First-principles data

| compound | symmetry | method | remark | result |
|---|---|---|---|---|
| KRb2CsS2 | P-4m2 | SCAN+rVV10 | - | hole mass (harmonic mean over directions) 2.384 m_e; energy of mixing from Rb3KS2 and Cs3KS2 in the P-4m2 structure 2.643 meV/atom |
| BiMg2K3O6 | C2/m | DFT (r2SCAN) | doubtful | hole mass (harmonic mean over directions) 2.348 m_e |
| In2AlYF8 | P-1 | DFT (PBEsol) | - | hole mass (harmonic mean over directions) 1.103 m_e; shear modulus (Hill average) 17.26 GPa; Young's modulus (Hill average) 41.77 GPa; highest zone-centre vibration of the computed cell 581.5 cm⁻¹; Poisson's ratio (Hill average) 0.210; longitudinal speed of sound in a polycrystal 3.278 km/s |
| InTlSeI6 | I-4 | DFT (r2SCAN) | doubtful | hole mass (harmonic mean over directions) 1.184 m_e |
| Na4GaCl5 | C2/m | DFT (PBEsol) | - | hole mass (harmonic mean over directions) 2.104 m_e; shear modulus (Hill average) 13.12 GPa; Young's modulus (Hill average) 33.64 GPa; highest zone-centre vibration of the computed cell 199.1 cm⁻¹; Poisson's ratio (Hill average) 0.282; longitudinal speed of sound in a polycrystal 4.193 km/s |
| Bi2ScNaO6 | R3 | r²SCAN+D3(BJ) | - | hole mass (harmonic mean over directions) 1.704 m_e |
| Al3As2Sb | Cmc21 | DFT (PBEsol) | - | hole mass (harmonic mean over directions) 0.263 m_e; shear modulus (Hill average) 33.86 GPa; Young's modulus (Hill average) 86.51 GPa; Poisson's ratio (Hill average) 0.278; Vickers hardness (empirical estimate) 5.113 GPa |
| Zn2Be2MgTe5 | R3m | DFT (r2SCAN) | - | hole mass (harmonic mean over directions) 0.317 m_e |
| Cs2Li2ZrSe4 | C222 | DFT (r2SCAN) | - | hole mass (harmonic mean over directions) 1.112 m_e |
| PtSn3S6Se2 | P3m1 | vdW-DF-cx | doubtful: the gap is so narrow that the bands may be inverted | hole mass (harmonic mean over directions) 1.599 m_e |
| LiNaRb2Br4 | P4mm | DFT (r2SCAN) | - | hole mass (harmonic mean over directions) 1.011 m_e; highest zone-centre vibration of the computed cell 337.9 cm⁻¹ |
| Zn2HgMgSe4 | I-42m | DFT (r2SCAN) | - | hole mass (harmonic mean over directions) 0.312 m_e |
| ScCsSe2 | C2/c | optB88-vdW | - | hole mass (harmonic mean over directions) 1.389 m_e |
| Pb3S2Se | C2/c | DFT (r2SCAN) | doubtful | hole mass (harmonic mean over directions) 0.146 m_e |
| ZrCu2Se3 | C2/m | DFT (PBEsol) | doubtful: the gap is so narrow that the bands may be inverted | hole mass (harmonic mean over directions) 0.393 m_e |
| AlCrF6 | R-3 | PBEsol+U | - | hole mass (harmonic mean over directions) 3.506 m_e; largest spin moment on one atom 2.850 μB |
| KRb2BP2 | I4/mmm | DFT (PBEsol) | doubtful | hole mass (harmonic mean over directions) 1.166 m_e |
| Fe4As3PTe4 | P1 | DFT (r2SCAN) | doubtful | hole mass (harmonic mean over directions) 1.136 m_e |
| Y2OS2 | Ibam | DFT (LDA) | - | hole mass (harmonic mean over directions) 0.435 m_e |
| SnNa2GeCl6 | R3 | rSCAN | - | hole mass (harmonic mean over directions) 1.725 m_e |
| La6N2O2SeS3 | Cm | r²SCAN+D3(BJ)-ATM | doubtful | hole mass (harmonic mean over directions) 2.823 m_e |
| Bi3SbSe2Te4 | R3m | vdW-DF3-opt1 | - | hole mass (harmonic mean over directions) 0.280 m_e |
| CaSrMgMoO6 | F-43m | r²SCAN+D3(BJ) | doubtful | hole mass (harmonic mean over directions) 1.323 m_e |
| Zn7Se4S2Te | Cm | r²SCAN+D3(BJ)-ATM | - | hole mass (harmonic mean over directions) 0.372 m_e; energy of mixing from Zn7Se6Te and Zn7S6Te in the Imm2 structure 3.213 meV/atom |